Computed values

- the reaction N2H4* → NH2NH* + H* on Ir(211) precovered with 1.6 (EtCp) per nm², 1.82 nm² cell: rev-vdW-DF2 (remark: this method missed its lab check on clean surfaces' barriers) activation barrier from the adsorbed reactant 0.57 eV, reverse activation barrier from the separately adsorbed products 1.28 eV